BiSbSeTe2 (P2/m), sheet, 1 layer by PBE+D3(BJ) -> formation energy -0.16 eV per atom
MgCdZnO3 (P21/m) by SevenNet-l3i5+D3(BJ) (machine-learned potential) -> formation energy -1.71 eV per atom